{"formula": "Tl3AsSe2S", "sg": "Cm", "case": "+0.8% uniaxial strain along [001]", "xc": "GGA-PBE", "reciprocal of the direction-averaged inverse hole effective mass [m₀]": 0.464, "strain energy per atom [meV atom⁻¹]": 0.099, "σ_uniaxial (tensile > 0) [GPa]": 0.130}
{"formula": "ordered InP0.375As0.25Sb0.375", "sg": "P3m1", "xc": "PET-MAD-S 1.6 (machine-learned potential)", "remark": "without LO-TO splitting", "highest Γ-point phonon frequency [cm⁻¹]": 313}
{"formula": "hcp samarium", "xc": "GGA-PBEsol", "min. optical phonon freq. at Γ (imag. as negative) [cm⁻¹]": 42.57}
{"formula": "InGaZnO4 (IGZO)", "sg": "R3m", "xc": "GGA-PBEsol", "remark": "doubtful", "reciprocal of the direction-averaged inverse hole effective mass [m₀]": 1.004}